DFT results

When oxygen vacancy near the a-Al2O3/a-SiO2 interface (6.1 Å into the amorphous SiO2 from interface 1, total charge +1, reaction: among the atoms of Si-H-Si, a step that breaks Si-H and forms O-H) is calculated with r²SCAN (remark: one path at one site in one model; a more direct path may be much lower; may include a change elsewhere in the stack; more than one step, with one saddle converged; only H's modes are counted; not checked against measurements), the zero-point energy contribution to the forward reaction barrier for hydrogen (¹H) is -0.094 eV, the ZPE correction to the forward barrier (D) is -0.066 eV, the ZPE correction to the reverse activation energy (H) is -0.163 eV, the ΔZPE‡_rev (D) is -0.115 eV, the ZPE correction to the reaction energy (H) is 0.069 eV and the difference in zero-point energy between products and reactants, with deuterium is 0.048 eV.
When an O vacancy near the interface of an amorphous HfO2 layer on a WSe2 monolayer (6.3 Å into the amorphous HfO2 from interface 1, total charge 0, reaction: among the atoms of the O vacancy + H2, a step that breaks Hf-O, Hf-O, Hf-O and Hf-H and forms Hf-H and Hf-O) is calculated with r2SCAN+rVV10 (remark: one path at one site in one model; a more direct path may be much lower; the start was held apart, and is no minimum; the H2 is bound to the site; a doubtful saddle; no saddle lies above both ends; more than one step, with one saddle converged; the start differs between HSE06 and r2SCAN; only H's modes are counted; not checked against measurements), the zero-point energy contribution to the forward reaction barrier for hydrogen (¹H) is 0.000 eV, the ZPE correction to the forward barrier (D) is 0.000 eV, the ZPE correction to the reverse activation energy (H) is 0.002 eV, the ΔZPE‡_rev (D) is 0.001 eV, the ZPE correction to the reaction energy (H) is -0.002 eV and the difference in zero-point energy between products and reactants, with deuterium is -0.001 eV.
When the bond scission step SiI3* → SiI2* + I* on the Co/Si-terminated (100) facet of CoSi at an initial coverage of 7.7 O* per nm² (1.17 nm² of surface per periodic cell) is calculated with rev-vdW-DF2 (remark: the layer has a lower arrangement that the search missed; the saddle has no imaginary mode on a rigid slab; the surface itself rearranges; counts from the reactant's rearranged layer), the ZPVE correction to the forward barrier height is -0.01 eV.
When oxygen vacancy near the a-La2O3/a-HfO2 interface (0.5 Å into the amorphous HfO2 from interface 1, total charge 0, reaction: the O vacancy + H2 → 2 H on its cations) is calculated with r²SCAN (remark: one path at one site in one model; may include a change elsewhere in the stack; a lower spin state wasn't relaxed; only H's modes are counted; not checked against measurements), the zero-point energy contribution to the forward reaction barrier for hydrogen (¹H) is -0.084 eV, the ZPE correction to the forward barrier (D) is -0.059 eV, the ZPE correction to the reverse activation energy (H) is -0.022 eV, the ΔZPE‡_rev (D) is -0.015 eV, the ZPE correction to the reaction energy (H) is -0.062 eV and the difference in zero-point energy between products and reactants, with deuterium is -0.044 eV.